First-principles data

We ran LDA on MoSSe (#187) (+3% [112̄0] uniaxial strain) and found that its harmonic mean of the directional hole effective masses is 0.748 m0.